{"formula": "SnWO₅", "sg": "Pmm2", "xc": "PBEsol", "mean atomic volume [Å^3/atom]": 14.0}
{"formula": "CoPt₃Ni₂", "sg": "C2/m", "case": "(001) biaxial strain, ε = +1.5%", "xc": "SevenNet-l3i5 (machine-learned potential)", "mean atomic volume [Å^3/atom]": 13.7}
{"formula": "cubic diamond (carbon)", "xc": "PBE", "bulk modulus [GPa]": 435, "experiment": "bulk modulus 443 GPa (diamond, 298 K)"}
{"formula": "Hf2ZrTiO8", "sg": "P1", "xc": "PBEsol", "remark": "doubtful", "effective mass of electrons [m₀]": 2.75}